crystal, symmetry, method, remark, bulk modulus B [GPa]
monoclinic KTlI2, C2/m, DFT (PBEsol), doubtful: it relaxed to a cell whose proportions differ from the given one's by over 8%, 15